First-principles data

At the r²SCAN+rVV10 level, a single Y adatom on Cu(100) shows a d_min(adatom–Cu) at the lowest-energy adsorption site of 2.68 Å, an adsorption height at the most stable site, measured from the clean surface's topmost atom of 1.98 Å, a Bader charge at the most stable site of 1.38 e and an absolute Hirshfeld spin moment of the adatom at its most stable site of 0.00 μB.